At the PET-OMat-S (machine-learned potential) level, a (0 1 0) slab of monoclinic LaPdAuSn2 (#11) (slab thickness = 9.2 Å) shows a surface energy σ of 0.76 J/m^2.
At the r2SCAN-L level, the neutral Al(P) defect (site 2 of 4) in monoclinic Ga2AlNP2 (#8) (relative to the pure elements, supercell of 36 atoms) (remark: doubtful: it includes the strain energy of another functional's geometry) shows a formation energy E_f of 1.93 eV.
At the GGA-PBEsol level, a (1 1 0) slab of monoclinic Ta8Nb3 (#12) (slab thickness = 4.4 Å) shows an E_vac − EF of 4.18 eV.
At the GGA-PBEsol level, a (11-20) slab of hexagonal MoAs (#187) (slab thickness = 5.0 Å) shows a surface energy σ of 1.75 J/m^2.
According to GGA-PBEsol, the (10-11) surface of CaMg3 (P63/mmc) (7.9 Å film) has an E_vac − EF of 3.46 eV.
At the SOGGA11 level, the As(Fe) defect (next to 8 Fe) in cubic Fe3Al (#225) (1/24 substitution) shows a density of states N(E) averaged over approximately EF ± 0.4 eV of 1.107 states/eV per atom, a spin polarization near the Fermi level of 27.18 %, a net spin magnetisation per cell of 22.75 μ_B and a largest local magnetic moment (spin contribution) of 2.314 μ_B.
According to HSE, the Nb(Cr) defect in A15 Cr3Si (1/24 substitution) has a substitution energy of -0.55 eV.
At the r²SCAN level, the Te(At) defect in tetragonal Fr2LiYAt6 (#139) (1/18 substitution) shows a net spin magnetisation per cell of 1 μ_B and a largest local magnetic moment (spin contribution) of 0.470 μ_B.
At the HSE level, a (1 1 0) slab of cubic Sc2CoGa (#225) (slab thickness = 4.5 Å) (remark: not the ground state) shows a computed Eg of 0.00 eV.
At the r2SCAN+SOC level, a (1 1 0) slab of monoclinic Ba4Sr3Ca2 (#12) (slab thickness = 12.5 Å) shows a surface energy σ of 0.39 J/m^2.
According to SevenNet-0 (machine-learned potential), tetragonal CrCo3 (#139) has a bulk elastic modulus of 176 GPa.
At the DFT-LDA level, a (1 0 0) slab of tetragonal Tm2Au2In (#127) (slab thickness = 3.9 Å) shows a net spin moment of 0.47 μB/atom.